Simulation summary

We ran hybrid DFT (HSE06) on an interstitial C atom (Cᵢ) in m-hafnia (net magnetization 1 μB (q = +1), 0 μB (q = 0)) (remark: the host also self-traps holes; such barriers missed their lab check, and real ones can be far lower) and found that its hole capture barrier from Marcus theory (initial charge state 0) is 0.79 eV.

When a vacancy of Si in diamond cubic Si (Fd-3m) (net spin 0 μB at charge 0 and 1 μB at charge -1) is calculated with DFT (r2SCAN) (remark: the spin is unsure; the carrier changes its orbital on the way; such barriers missed their lab check, and real ones can be far lower), the Marcus electron-capture barrier, q = 0 is 0.02 eV and the hole capture barrier from Marcus theory (initial charge state -1) is 0.37 eV.

We ran HISS on Ga-site Sr (Sr_Ga) in gallium(III) nitride (GaN) (net magnetization 2 μB (q = +1), 1 μB (q = 0)) (remark: such barriers missed their lab check, and real ones can be far lower) and found that its Marcus electron-capture barrier, q = +1 is 2.47 eV, its classical h⁺ capture barrier (CCD curve crossing, q_initial = 0) is 0.00 eV and its hole capture barrier from Marcus theory (initial charge state 0) is 0.00 eV.

We ran DFT (r2SCAN) on Re on Si's site in β-Si3N4 (P63/m) (net spin 0 μB at charge -1 and 1 μB at charge -2, in a metastable form at charge -2) (remark: one charge is never the lowest (negative U); the carrier changes its orbital on the way; such barriers missed their lab check, and real ones can be far lower) and found that its Marcus electron-capture barrier, q = -1 is 0.01 eV.

We ran DD-r2SCAN on a vacancy–B defect pair (v_Si–B_Si) in 4H-silicon carbide (both defect sites at hexagonal (h) Si positions, net magnetization 1 μB in charge state 0 and 0 μB in charge state -1) (remark: the same atoms are lower as another defect; may be a broken-symmetry spin state; the spin is unsure; such barriers missed their lab check, and real ones can be far lower) and found that its Marcus electron-capture barrier, q = 0 is 1.60 eV, its classical h⁺ capture barrier (CCD curve crossing, q_initial = -1) is 0.40 eV and its hole capture barrier from Marcus theory (initial charge state -1) is 0.10 eV.